Simulation summary

[HSE06 ΔSCF on r2SCAN+rVV10 geometries] fluorinated anatase TiO2(101), with 5.2 terminal F and 5.2 bridging F per nm², O atom (bonded to H and C; donating an H bond to F) of intact adsorbed HCOOH, coverage 0.86 per nm² (remark: its lab check passed, but had no case like this): O 1s core-level binding energy (CLBE, from the surface's pre-adsorption vacuum level, aligned to one measured peak) = 541.02 eV, O 1s core-level shift with respect to the substrate line = 3.48 eV
[r2SCAN with a full core hole] a-InGaZnO (In:Ga:Zn = 3:2:1), O atom (neighbours Ga at 1.96 Å (which has 5 O), Zn at 1.97 Å (4 O), Zn at 2.04 Å (5 O), In at 2.32 Å (6 O)), quenched, defect-free, sample ID 3, 1 eV broadening applied, energy calibrant: measured ZnO peak (remark: not checked against measurements; a learned potential made the glass): X-ray absorption cross-section σ at O K-edge peak 1 of 3 = 0.90 Mb, O K-edge XAS peak cross-section (peak 2 of 3) = 0.94 Mb, O K-edge XAS peak height (absolute cross section, 3rd of 3 peaks) = 0.39 Mb
[DFT (r2SCAN)] Ge3N4 [P63/m], β-Si3N4-type structure, in shear on (01-10) along [0001], other stresses relaxed: Cauchy shear stress τ under 21% shear deformation = 12.8 GPa, Cauchy shear stress τ under 22.8% shear deformation = 12.3 GPa
[r2SCAN+rVV10//rev-vdW-DF2] AlFI* → AlI* + F* on the Al-terminated NiAl(100) surface (remark: this method puts whole depositions too far uphill): energy of reaction with all species adsorbed separately = -0.54 eV
[optB88-vdW//rev-vdW-DF2] decomposition of Al(C2H5)3* to Al(C2H5)2* + C2H5* on acac-covered Al/Sc-terminated Al3Sc(111) at 2.5 acac/nm², 2.03 nm² cell, acac: acetylacetonate (remark: the same calculation in rev-vdW-DF2 missed its lab check on clean surfaces' barriers; the layer rearranges into a higher form than its reference, and a lower one may exist; the clean surface's cell may differ in width): transition-state destabilisation relative to the clean surface, both energies referenced to the gas (positive = less stable) = 0.48 eV
[r2SCAN+rVV10] (110)-oriented silicon with hydrogen surface termination outside the reaction site, band of the Ge-Si stretch of SiH3 bonded to Ge (one mode per cell) at the reacting site after the step SiH4(g) → SiH3* + H* (at two bonded surface atoms (bare Ge and bare Ge)), cell area 1.3 nm² (remark: not checked against measurements; the product may have lower forms): IR intensity per cell with the field normal to the surface = 0.0 km/mol
[DFT (r2SCAN)] gold (Au) [Fm-3m], substitutional nickel dopant (Ni_Au): QTAIM atomic charge q(Ni) = 0.49 e, Ni magnetic moment = 0.24 μ_B, V_rel = -6.3 Å3, shortest Ni-Au interatomic distance = 2.85 Å
[DFT (r2SCAN)] amorphous ternary oxide containing indium and gallium in a mole ratio of 3 to 1, 11 O atoms (those within 4 Å of the defect) at interstitial H (charge -1; as H on metal; nearest metals In at 1.7 Å, In at 2.0 Å, In at 3.0 Å, In at 3.3 Å and In at 3.4 Å) (remark: not checked against measurements; a learned potential made the glass; usually not the lowest form at this charge; without the cell's charged background, about 0.2 eV higher per unit of positive charge): average initial-state O 1s core-level binding energy shift relative to the same atoms in the defect-free structure = -0.14 eV